DFT results

HSEsol gives a neutral v_O center (site 3 of 3) in NbV₃O₈ [Cmmm] (24-atom cell) a total magnetic moment per cell of 10 μB and a largest local spin magnetic moment μ_spin of 1.400 μB.
DFT (LDA) predicts that a Cl_Se center (next to 3 Sc) in Pb₂Sc₂Se₅ [P3̄m1] (1 in 20) (remark: doubtful) has a total magnetic moment per cell of 0.000 μB and a largest local spin magnetic moment μ_spin of 0.000 μB.
PBE+D3(BJ) predicts that a neutral V_N center (site 6 of 6) in Ga₅AlN₆ [Cm] (24-atom cell) (remark: doubtful) has a total magnetic moment per cell of 0.235 μB and a largest local spin magnetic moment μ_spin of 0.028 μB.
DFT (PBEsol) predicts that a Zr_Sc center in ScAlO₃ [R3c] (25% Zr) has a total magnetic moment per cell of 1 μB and a largest local spin magnetic moment μ_spin of 0.234 μB.
PBE+D3 predicts that a B_C center (site 1 of 5) in ordered Sn₀.₂Si₀.₈C [P3m1] (5% B) (remark: doubtful) has a total magnetic moment per cell of 0.000 μB and a largest local spin magnetic moment μ_spin of 0.000 μB.
DFT (PBE) gives a Ga_Si center in ordered Sn₀.₅Si₀.₅O₂ [C222₁] (1 in 4) a total magnetic moment per cell of 1.001 μB and a largest local spin magnetic moment μ_spin of 0.174 μB.
mBJ gives an Ag_Mg center in MgNi₂O₄ [I4₁/a] (1 in 4) a total magnetic moment per cell of 7 μB and a largest local spin magnetic moment μ_spin of 1.156 μB.
PBE+D3(BJ) gives Sb substituting for Te (site 1 of 2) in In3GaTe2Se2 [P3m1] (1 in 8) (remark: doubtful: the moment doesn't fit the electron count, so bands are partly filled on this k-mesh) a total magnetic moment per cell of 0.526 μB and a largest local spin magnetic moment μ_spin of 0.031 μB.